Calculated properties

α-cristobalite SiO2(101) (initially 4.9 F/nm²) after 3.7 (O → 2 F) exchanges per nm², lateral cell area of 1.63 nm² / r²SCAN+rVV10 / number of broken back bonds in the cell: 0.0